Au4TiS4 (space group I-42m, #121) by DFT-PBEsol → theoretical lowest direct band-gap energy E_dir 0.684 eV
WMo2 (space group P-3m1, #164), +1.2% equibiaxial strain in (0001) by DFT-r2SCAN → relative change in the (0001) interplanar spacing -0.995 %
beta-InSe, -0.8% equibiaxial strain in (0001) by r2SCAN+D4 → mean atomic volume 30 Å^3/atom
YLuTa2O8 (space group P2, #3) by HSE06@PBE → theoretical energy gap 6.0 eV
Fe6CoNi5 (space group P4/mmm, #123) by MEAM (force field) → lowest q = 0 optical phonon frequency ν_opt (minus sign if imaginary) 84.76 1/cm
CeNi2Si2 (space group I4/mmm), on the lattice of CeNi2As2 by DFT-PBEsol (remark: doubtful) → density of states within about 0.2 eV of the Fermi energy 1.452 states/eV per atom
TiO2 (space group P3_221, #154), +0.8% equibiaxial strain in (0001) by DFT-r2SCAN → effective mass of electrons 1.20 m₀ [experiment: unstrained TiO2 (anatase, I41/amd): electron mass 1 m_e (approximate)]
Ti2CS2 (space group I4/mmm, #139) by r2SCAN+rVV10 → theoretical energy gap 0.0 eV